near-interface oxygen vacancy in a-SiO2/a-InGaZnO4, 5.6 Å into the a-SiO2 from interface 1 by r²SCAN (remark: one site in one model; one charge is only metastable; the same calculation in HSE06 missed its lab check) -> transition level above valence band of amorphous InGaZnO4 (+2/+1) 2.42 eV, transition level above valence band of amorphous InGaZnO4 (+1/0) 2.85 eV